Computed values

At the r2SCAN level, SrTi(BO$_3$)$_2$ (space group R$\bar{3}$) shows a ρ$_{calc}$ of 3.73 g/cm3, a formation energy ΔE$_{cp}$ relative to the most competing phases of 8 meV/atom and a cohesive energy of the solid of 6.64 eV/atom.
At the r2SCAN level, a Fe$_6$Co(01$\bar{1}$2) slab (space group R$\bar{3}$m) shows an E$_{surf}$ of 2.64 J m⁻².
At the r2SCAN level, the (0001) surface of YFe2Al (space group R-3m) shows an E$_{surf}$ of 1.69 J m⁻².
At the G0W0 with the Bethe-Salpeter equation (from r2SCAN) level, C15H8O2NF3 (space group Cc) shows a theoretical optical energy gap from BSE on top of G0W0 of 3.45 eV, a lowest direct exciton energy (G0W0+BSE) of 3.45 eV, a theoretical exciton binding energy E$_b$ accounted for in the optical band gap of 2.09 eV and a binding energy of the lowest-lying singlet exciton with one-shot GW energies of 2.09 eV.
At the HSE06 level, PtGeSe (space group Pca21) shows a theoretical band gap of 0.92 eV.
At the r2SCAN level, Bi2SiO5 (space group Cmc21) shows a theoretical direct band gap of 3.31 eV.
According to r2SCAN, the (107) surface of Sr2Cu6As5 (space group I4/mmm) has an E$_{surf}$ of 0.46 J m⁻².
According to r2SCAN, a Pd$_3$Au$_2$Bi(11$\bar{2}$0) slab (space group P$\bar{3}$m1) has a workfunction of 4.75 eV.
At the r2SCAN+rVV10 level, a C$_{14}$H$_{12}$N$_4$S$_2$F$_2$(100) slab (space group P$\bar{1}$) shows an E$_{surf}$ of 0.13 J m⁻².
At the r2SCAN level, orthorhombic perovskite CaIrO$_3$ shows a modulus of elasticity in shear of 71 GPa and a Young's modulus E of 191 GPa.
According to r2SCAN, the (111) surface of Mn5Co3 (space group P4/mmm) has a workfunction of 4.22 eV.
According to r2SCAN, Mn$_{12}$Ge$_5$ (space group I4/m) has a ρ$_{calc}$ of 6.38 g/cm3, a formation energy ΔE$_{cp}$ relative to the most competing phases of 45 meV/atom, a cohesive energy of the solid of 3.55 eV/atom and a N(E$_F$) of 0.59 per eV per atom.